Calculated properties

Calculations on the tetragonal Sn (110)/cubic Rb2O (111) interface with r2SCAN+rVV10 (remark: this method failed a lab check: work of separation) yield a work of separation (WoS) of 0.48 J m-2.
With DFT-HSE06, we obtain for Si(110)/TiSi(010) heterointerface with Sb atoms occupying Si sites (1.59 × 10¹⁴ atoms per square centimeter) (remark: the contact is strongly strained; an idealized interface; the same calculation in r2SCAN failed its lab check) a relative energy E_rel on an interior Si lattice site (main interface site taken as zero) of 1.60 eV, a ΔE (substituting for Si in Si atomic layer 3, relative to the main interface site) of 1.22 eV, a substitutional impurity energy in the first atomic plane of silicon, referenced to the principal interfacial site of 0.00 eV and an energy change on moving the impurity from the main interface site to the Si site in the bulk of TiSi of 2.49 eV.
With r2SCAN+rVV10 with HSE06 band edges, we obtain for tetragonal BaTiO3 (100) covered by orthorhombic AuSn4 (010) (remark: this method failed a lab check: a barrier's change between two metals on one substrate) an n-SBH of 0.11 eV and a p-SBH of 3.18 eV.
Calculations on GaP1−xSbx (x = 0.3125)/InxGa1−xAs (x = 0.125) on a (001) GaAs substrate with HSE06 + spin-orbit coupling yield an Ec(In0.125Ga0.875As) - Ec(GaP0.6875Sb0.3125) of -0.465 eV, an Ev(GaP0.6875Sb0.3125) - Ev(In0.125Ga0.875As) of 0.099 eV, a computed band gap of GaP0.6875Sb0.3125 of 1.456 eV and a computed band gap of In0.125Ga0.875As of 1.089 eV.
With DFT-HSE06, we obtain for S in place of Si at the interface of TiN(001) on Si(001) (1.35×10¹⁴ per cm²) (remark: a coarse k-mesh; a lone dopant may differ; an idealized interface; the same calculation in r2SCAN failed its lab check) an n-SBH shift relative to the undoped interface of 0.03 eV.
With r2SCAN+rVV10 with HSE06 band edges, we obtain for tetragonal BaSrTi2O6 (110) [perovskite (100)] covered by TiSi2 (010) [Cmcm] (remark: this method failed a lab check: a barrier's change between two metals on one substrate) an n-SBH of 0.31 eV and a p-SBH of 2.99 eV.
With a dielectric-dependent hybrid + spin-orbit coupling, we obtain for BiScO3/LaAlxIn1−xO3 (x = 0.5) on a (001) PrScO3 substrate an Ev(BiScO3) - Ev(LaAl0.5In0.5O3) of 1.052 eV, a computed band gap of BiScO3 of 3.480 eV and a computed band gap of LaAl0.5In0.5O3 of 6.033 eV.
With a dielectric-dependent hybrid + spin-orbit coupling, we obtain for β-AlInxGa1−xO3 (x = 0.25)/β-AlGaO3 on a (−201) β-Al0.25Ga1.75O3 substrate an Ec(β-AlGaO3) - Ec(β-AlIn0.25Ga0.75O3) of 0.181 eV, a computed band gap of β-AlIn0.25Ga0.75O3 of 5.776 eV and a computed band gap of β-AlGaO3 of 6.143 eV.